Calculations on B2O6SnV (space group R-3) (-2.4% uniaxial strain along [0001], other dimensions held) with HSE06 yield a calculated band-gap energy of 1.93 eV.
Calculations on Ca3Cu2Hg2P4 (space group P-3m1) with BEEF-vdW yield a calculated band-gap energy of 0.21 eV.